First-principles data

With HSE06 hybrid DFT, we obtain for neutral V$_\text{F}$ (site 3 of 3) in monoclinic CoCuBaF$_6$ in C2 (27-atom host supercell) a computed max. energy gap near E$_F$ of 1.451 eV, a computed energy gap between occupied and unoccupied states of 0.112 eV, a total magnetization of the cell of 11 Bohr magnetons and a largest local spin magnetic moment μ$_{spin}$ of 2.722 Bohr magnetons. Calculations on rhombohedral Pt$_3$RhSb$_8$ in R-3 with PET-OMat-S (machine-learned potential) yield a bulk modulus K of 106 GPa. Calculations on monoclinic Co$_6$Fe$_2$Sc$_5$Zr$_3$ in C2 with r2SCAN meta-GGA yield a mean interatomic distance between scandium and its 8 nearest neighbouring atoms of 2.737 Å and a mean interatomic distance between zirconium and its 8 nearest neighbouring atoms of 2.725 Å. With r2SCAN meta-GGA, we obtain for neutral Pd$_\text{Yb}$ in CsCl-type PdYb (Pd-rich limit, 32-atom supercell) an E$_f$ of -0.49 eV. With r²SCAN+SOC, we obtain for the (10-10) surface of Mg3PtAl3Ge2 in P-62m (5.8 Å film) a near-Fermi-level density of states (DOS, window half-width ≈ 0.2 eV) of 0.320 states/eV per atom. Calculations on a neutral Ni-on-Cu antisite (next to 4 Al and 8 Cu) in NiCu5Al2 in P4/mmm (32-atom cell, from the pure elements) with GGA-PBEsol yield an E$_f$ of -0.30 eV. Calculations on P$_\text{C}$ (next to 4 Ge) in monoclinic Ge$_6$Si$_5$C$_3$ in Cm (1 out of 6) with r²SCAN+SOC (remark: doubtful: it includes the strain energy of another functional's geometry) yield a ΔE$_{sub}$ of -1.24 eV. Calculations on Bi$_\text{S}$ (4-fold site) in orthorhombic Li$_5$PS$_4$Cl$_2$ in Amm2 (25% Bi substitution) with HSE06 hybrid DFT (remark: doubtful: the run may have ended in a false, metastable or unconverged electronic or spin state) yield a computed max. energy gap near E$_F$ of 1.435 eV, a computed energy gap between occupied and unoccupied states of 0.000 eV, a total magnetization of the cell of 0.004 Bohr magnetons and a largest local spin magnetic moment μ$_{spin}$ of 0.002 Bohr magnetons.